Calculated properties

LAK on r²SCAN geometries predicts that an O atom (bonded to 2 Ga and 1 Zn; 3.53 Å from the defect) at an O vacancy holding one H (charge +1; as H on metal; the missing O was bonded to 2 Ga and 1 Zn; nearest metals Ga at 2.1 Å, Zn at 2.4 Å, Ga at 2.5 Å, Ga at 2.6 Å and Zn at 3.2 Å) in amorphous ternary oxide containing gallium and zinc in a mole ratio of 2 to 1 (remark: such values missed their lab check; a learned potential made the glass) has a quadrupole coupling C_Q of ¹⁷O of 6.15 MHz.
r²SCAN predicts that an O atom (bonded to 2 In, 1 Ga and 1 Zn; to 1 In, 1 Ga and 1 Zn without the defect; 2.98 Å from the defect) at an O vacancy holding one H (charge -1; as H on metal; the missing O was bonded to 1 In, 1 Ga and 2 Zn; nearest metals In at 1.6 Å, Ga at 1.6 Å, Zn at 2.5 Å, Ga at 2.9 Å and Zn at 2.9 Å) in amorphous phase of In-Ga-Zn-O with 1:1:2 cation stoichiometry (remark: not checked against measurements; a learned potential made the glass; metals trap two of the electrons, and in HSE06 such forms are almost never as stable as charge +1; without the cell's charged background, about 0.2 eV higher per unit of positive charge; with the core hole its sign may differ) has an initial-state O 1s binding-energy shift (relative to its element's mean in the defect-free film) of -0.24 eV and an initial-state O 1s binding-energy shift (relative to the same atom without the defect) of -0.14 eV.
DD-PBE0 on HSE06 geometries predicts that chromium replacing germanium in rutile GeO2 (No. 136) (charge -1, spin 3/2, about D2h symmetry, nucleus: Ge with 6 O at 1.84 to 1.92 Å, 3.43 Å from the atom with the most spin, mean of 4 alike) (remark: the isotropic part lacks core polarization) has an isotropic ⁷³Ge hyperfine coupling a of -1.09 MHz and an axial ⁷³Ge hyperfine coupling b (A∥ = a + 2b) of -0.10 MHz.
HSE06 ΔSCF on r²SCAN geometries predicts that a phosphorus-on-indium antisite next to a phosphorus-on-indium antisite in zinc-blende InP (charge +2, atom: P with 4 P at 2.23 to 2.26 Å, part of the defect) (remark: such values missed their lab check, which had only other elements; one k-point can split like atoms by about 0.3 eV) has a core-level P 2p binding-energy shift (relative to the perfect crystal) of 3.11 eV.
r²SCAN predicts that vacancy-mediated migration of nickel in HfC (No. 225) (substitutional on the Hf site, paired with a Hf vacancy, chemical potentials limited by the elemental phases or spontaneous vacancy formation, competing compounds neglected) (remark: this method missed its lab check; a lower path may be missing; diffusion in real samples may be far faster) has an activation energy of diffusion with equilibrium vacancies (Hf-rich) of 10.74 eV and an activation energy of diffusion with equilibrium vacancies (C-rich) of 9.29 eV.
rev-vdW-DF2//r²SCAN+rVV10 gives the etch step (*O)3SiF + HF(g) + HF(g) → (*O)2SiF2 + *OH + HF(g) (HF breaking the Si-O back bond, with a second HF as the proton's relay) on α-quartz SiO2 (10-10) slab, vicinal silanol coverage 7.6 nm⁻² (1.31 nm² surface cell) (remark: not checked against measurements; the reference surface relaxed to a lower form) a co-adsorption energy of both molecules before reaction (negative if bound) of -1.23 eV, a reaction energy (from the separated reactants to the separated products) of 0.19 eV, a reaction energy (from the separated reactants to the separated products, at the best site found) of -0.30 eV and a reaction energy (from the separated reactants to the adsorbed products, before desorption) of -0.08 eV.
ωB97M-V/SMD//B3LYP-D4 predicts that the cleavage of the Si-H bond of SiH2(GeH3)-H (a cluster model of SiGe) by OH⁻ with N(CH3)4⁺ in aqueous solution (3 additional explicit water molecules, 1 M preassociated etchant, associative pathway) (remark: this method missed its lab check) has a Gibbs energy barrier at 25 °C (largest rise from the reactants or any minimum reached first) of 68.4 kJ/mol and a log10 of the Eyring rate per bond in s⁻¹ (25 °C, 1 mol/L of preassociated etchant) of 0.8.
r²SCAN predicts that wurtzite Zn0.67Mg0.33O with indium substituted on 4.17% of cation sites and a compensating cation-vacancy concentration of 2.08% of cation sites (zero stress, one Zn29Mg16In2O48 special quasirandom structure (SQS), single-domain) (remark: the same calculation in r2SCAN+rVV10 missed its lab check) has a piezoelectric constant d31 of -9.0 pm/V and a piezoelectric constant d15 of -9.7 pm/V.
r²SCAN predicts that an O atom (bonded to 2 Ga; to 3 Ga without the defect; 3.92 Å from the defect) at an O vacancy holding one H (charge -1; as H on metal; the missing O was bonded to 2 Ga and 2 Zn; nearest metals Zn at 1.6 Å, Ga at 1.8 Å, Ga at 2.1 Å, Zn at 2.2 Å and Ga at 3.2 Å) in amorphous ternary oxide containing gallium and zinc in a mole ratio of 5 to 1 (remark: not checked against measurements; a learned potential made the glass; metals trap two of the electrons; without the cell's charged background, about 0.2 eV higher per unit of positive charge; with the core hole its sign may differ) has an initial-state O 1s binding-energy shift (relative to its element's mean in the defect-free film) of -0.45 eV and an initial-state O 1s binding-energy shift (relative to the same atom without the defect) of -0.21 eV.
r²SCAN gives Mn on Ti's site in tetragonal SrTiO3 (I4/mcm) (net spin 4 μB at charge -1 and 5 μB at charge -2) (remark: one charge would lose its carrier to a band; depends on the cell's size; may include a distortion of the host itself; such values missed their lab check) a relaxation energy (charge -1, from the geometry of charge -2) of 1.04 eV, a Huang Rhys factor (charge -1, from the geometry of charge -2) of 49, an effective phonon energy (charge -1, along the -1/-2 configuration coordinate) of 16 meV, an effective phonon energy (charge -2, along the -1/-2 configuration coordinate) of 16 meV and an emission width at 0 K (hole capture at charge -2) of 0.46 eV.
r²SCAN predicts that a Si₂Ge-back-bonded Ge dangling bond near the interface of SiO2 with strain-free Si0.5Ge0.5(001) (0.5 Å into the Si0.5Ge0.5 from interface 2, total charge +1, reaction: Ge-H + H in a bond of the channel → bare Ge + H2) (remark: one path at one site in one model; the reactants have a lower arrangement; the same calculation in HSE06 missed its lab check) has an energy of the initial state relative to the neutral dangling bond alone, H2 in the gas and a hole at the valence edge of Si0.5Ge0.5 of -0.07 eV.
rev-vdW-DF2 predicts that HCOOH(ads) → COOH(ads) + H(ads) on Ir(111) at a CO precoverage of 7.8 nm⁻² (surface cell area 1.03 nm²) (remark: not checked against measurements; the layer rearranges into a higher form than its reference, and a lower one may exist) has a reaction energy (each species adsorbed separately) of -0.32 eV.
r²SCAN on r²SCAN+rVV10 geometries predicts that a C atom (bonded to O and Mo; one of 5 alike) of intact adsorbed Mo(CO)6 on bare GaN(10-10) (coverage 1.01 per nm²) has a Bader charge of C (ground state) of 0.74 e and a range of the initial-state C 1s shifts over the like atoms (highest less lowest) of 0.37 eV.
r²SCAN gives an O atom (bonded to 1 In, 2 Ga and 1 Zn at 1.82 to 2.52 Å) in amorphous phase of In-Ga-Zn-O with 1:4:1 cation stoichiometry (defect-free, melt-quenched sample 4) (remark: such values missed their lab check; a learned potential made the glass; the sign means little, as η is near 1) a quadrupole coupling C_Q of ¹⁷O of 4.24 MHz and a field-gradient asymmetry η of 0.92.
r²SCAN+rVV10 predicts that an antiparallel bilayer of WGe2N4 with its upper layer shifted 5/12 of the cell's long diagonal from AbBcBbA AcCbCcA stacking (sites lettered from the bottom, anions in capitals, AbBcBbA BaAcAaB is at 1/3) (remark: not checked against measurements) has an energy relative to AbBcBbA BaAcAaB stacking of 17.71 meV per unit cell and an interlayer spacing between the facing atomic planes of 2.832 Å.
harmonic transition-state theory on RPBE//rev-vdW-DF2 gives the reaction NiCp2* → Ni(Cp)* + (Cp)* on Ni/Si-terminated NiSi(111) precovered with 7.8 Ni per nm² (surface cell area 1.54 nm²) (remark: an adsorbate's ring lies on the surface, and has nearly left its metal; may be too fast, as any rise to the separated fragments isn't counted) a log10 of the forward rate constant in s⁻¹ (200 °C) of 13.0, a log10 of the forward rate constant in s⁻¹ (300 °C) of 13.1 and a log10 of the forward rate constant in s⁻¹ (400 °C) of 13.1.
r²SCAN-D4//ωB97X-D3(BJ) gives the vapor-phase exchange reaction [Pt(acac)2] + BCl3 → [Pt(acac)Cl] + BCl2OC(CH3)(CHC(CH3)(O)) (acac: acetylacetonate) (remark: not checked against measurements) a reaction enthalpy at 298 K of 40.2 kJ/mol.
RPBE at r²SCAN's lattice gives oxygen replacing arsenic next to nitrogen replacing arsenic in zinc-blende GaAs (charge +1, Cs symmetry, local vibrational mode: the highest of 6, mainly a stretch of Ga-N) a harmonic wavenumber (64-site cell, one k-point) of 493 cm-1.
detailed balance with unit sticking on r²SCAN+rVV10//rev-vdW-DF2 gives Al(CH3)2Cl adsorbed on Al-terminated D023-ZrAl3(110) (remark: the same calculation in rev-vdW-DF2 missed its lab check on binding energies; some starts fell apart, so it may be short-lived) a log10 of the desorption rate constant in s⁻¹ (200 °C) of 1.3, a log10 of the desorption rate constant in s⁻¹ (300 °C) of 4.1 and a log10 of the desorption rate constant in s⁻¹ (400 °C) of 6.1.
r²SCAN+rVV10 gives the band of the antisymmetric Mo-O stretch of OH bonded to three Mo (one mode per cell) at the reacting site after the step H2O → OH* + H* (H2O dissociates at a bond to H) on clean Mo(110) surface (cell area 1.1 nm²) (remark: the product may have lower forms) a mean length of the stretching bonds of 2.197 Å and a Cartesian force constant between the bond's two atoms (along the bond) of 5.4 eV/Å².
PBEsol on r²SCAN+rVV10 geometries gives a substrate-free Hf0.5Zr0.5O2 film with a thickness of 8 cation layers, cut parallel to the (011) plane of the polar Pca21 crystal (P ∥ c, alt. Hf/Zr planes, F⁻ ads. on (+) face, O swapped for F on (−) face, 2 each per 37 Å²) (remark: not checked against measurements; it may have no barrier to the lower form; only metastable) a vacuum level at the polarization's positive face minus that at its negative face of 0.20 eV.
HSE predicts that an N atom (bonded to 1 Si at 1.85 Å and 3 Ga at 1.94 to 2.00 Å; bonded to the added Si; 1.4 Å into the GaN from the interface at the Ga face (0001) of GaN) at a Ga dangling bond (backed by three N) with Si in place of the Ga (charge 0; 0.6 Å into the GaN from the interface at the Ga face (0001) of GaN) in a stack of polar-oriented GaN with SiO2 overlayers (remark: one small model of the interface) has an intrinsic-atomic-orbital (IAO) charge of N (ground state) of -0.87 e.
rev-vdW-DF2 + harmonic transition-state theory gives inward diffusion of B at the Si-terminated NiSi2(111) surface (2.0 B atoms/nm², from its most stable site up to 2.58 Å deep to that 2.58 to 5.16 Å deep) (remark: not checked against measurements; a host atom moved far off its site; metastable, as a structure with a displaced host atom lies lower; a lower minimum on the outer side makes the barrier from there higher; the saddle leads to a state with a displaced host atom) a log10 of the rate constant in s⁻¹ (200 °C) of 3.6, a log10 of the rate constant in s⁻¹ (300 °C) of 5.3 and a log10 of the rate constant in s⁻¹ (400 °C) of 6.4.
r²SCAN gives an In atom (bonded to 4 O; 3.82 Å from the defect) at an O vacancy (charge +2; the missing O was bonded to 1 In, 1 Ga and 1 Zn; nearest metals Zn at 2.7 Å, Zn at 2.7 Å, Ga at 2.8 Å, In at 3.1 Å and Ga at 3.6 Å) in amorphous phase of In-Ga-Zn-O with 2:1:2 cation stoichiometry (remark: not checked against measurements; a learned potential made the glass; includes a lasting rearrangement of the glass; without the cell's charged background, about 0.2 eV higher per unit of positive charge; with the core hole its sign may differ) an initial-state In 1s binding-energy shift (relative to its element's mean in the defect-free film) of 0.11 eV and an initial-state In 1s binding-energy shift (relative to the same atom without the defect) of -0.03 eV.
optB88-vdW on rev-vdW-DF2 geometries predicts that an ordered monolayer of the thiol C6H6S (R-SH → RS* + ½ H2, R = phenyl) on bare β-Mo2N(001) (surface density 3.69 molecules per nm², 2 in each cell) (remark: not checked against measurements; r2SCAN+rVV10's magnetism here may be an artefact; the uncoated surface has a lower, rebuilt form; a ring has leant over, and binds through its carbons) has a reaction energy per molecule (from the uncoated surface and the gas, negative if favourable) of -2.52 eV.
HSE06 on r²SCAN geometries gives a Ga atom (with a share of the trapped electrons; neighbours O at 1.83, 1.94 and 1.98 Å; nearest metal In at 2.70 Å; 3.02 Å from the defect) at an O vacancy holding one H (charge -1; as H on metal; the missing O was bonded to 2 In, 1 Ga and 1 Zn; nearest metals In at 2.0 Å, In at 2.2 Å, Zn at 2.5 Å, Ga at 3.0 Å and Zn at 3.1 Å) in amorphous phase of In-Ga-Zn-O with 2:1:3 cation stoichiometry (remark: such values missed their lab check; a learned potential made the glass; metals trap two of the electrons, and in HSE06 such forms are almost never as stable as charge +1) a quadrupole coupling C_Q of ⁷¹Ga of 26.4 MHz and a field-gradient asymmetry η of 0.83.
HSE predicts that a tin monovacancy next to niobium replacing tin in rutile SnO2 (charge -2, spin 1/2, about C1 symmetry, nucleus: O with 2 Sn at 2.06 to 2.10 Å, with the most spin) has a net p spin on the atom (in its PAW sphere) of 0.722 electrons.
transition-state theory on RPBE with PBEsol's prefactor gives the Zr monomer at an A step (square microfacet) on Pt(111) (remark: the same calculation in r2SCAN+rVV10 missed its lab check on barriers; the adatom is metastable, as it's lower once it enters or rearranges the surface) a rate per path of hopping on the terrace (25 °C) of 1.6e+10 s⁻¹ and a rate per path of hopping on the terrace (100 °C) of 4.6e+10 s⁻¹.
r²SCAN+rVV10 predicts that a neutral Si atom on As's site in clean AlAs(110) surface (1.36 nm² surface cell) has a Bader charge of the Si atom (in the top atomic layer) of -1.82 e, a Bader charge of the Si atom (in the third atomic layer) of -2.10 e, a Bader charge of the Si atom (in the fourth atomic layer) of -2.20 e and a Bader charge of the Si atom (in the sixth atomic layer) of -2.21 e.
GGA-PBEsol predicts that an ordered alloy with Mn substituting for 1 of 16 W atoms in W (No. 229) (uncharged W15Mn ordered cell, symmetry Pm-3m, pulled along [100] under uniaxial stress) (remark: not checked against measurements; may be of another magnetic state; earlier instabilities weren't tested) has an ideal tensile strength (first peak of the true stress) of 26.7 GPa, an engineering tensile strain at the peak stress of 12.5 % and a change in the ideal tensile strength from the pure host's of -10.6 %.
PBEsol on r²SCAN+rVV10 geometries gives a wurtzite ZnO (0001) slab model (space group P63mc, 6 cation layers, no substrate) (2×2 surface unit cell (36 Å²) with 3 each of NH2⁻ and H⁺ adsorbed on the positive and negative sides, respectively) (remark: not checked against measurements; the relaxation didn't fully converge; unsure, as the film's gap is nearly or fully closed in r2SCAN+rVV10; sensitive to the arrangement of H) a vacuum level at the polarization's positive face minus that at its negative face of 2.35 eV.
DD-RSH-CAM predicts that interstitial silicon in ferroelectric orthorhombic ZrO2 (remark: a lower state may be missing; the guest may have taken a host atom's site; this method missed its lab check) has a transition level above valence band (-2/-4) of 5.66 eV and a transition level below conduction band (-2/-4) of 0.82 eV.